Simulation summary

r²SCAN run on alpha-quartz SiO2 [P3221], Fe at an interstitial site, at the global minimum of its migration energy profile (remark: not checked against measurements) finished: relaxation volume in charge state +2 with the Fermi level at the valence band maximum = 4.9 Å3, defect relaxation volume in charge state +2 at EF = E_CBM = 34.8 Å3
r²SCAN + transition-state theory run on H interstitial defect in a low-density amorphous InGaZnO4 network (5.24 g cm⁻³), 168-atom cell, configuration 4 (remark: a learned potential made the glass; the activation energy is too high, to judge by measurements) finished: log10 of the defect diffusion coefficient in cm²/s for charge state +1 at 100 °C = -18.2, log10 of the defect diffusion coefficient in cm²/s for charge state +1 at 200 °C = -14.9, log10 of the defect diffusion coefficient in cm²/s for charge state +1 at 300 °C = -12.7, log10 of the defect diffusion coefficient in cm²/s for charge state +1 at 400 °C = -11.2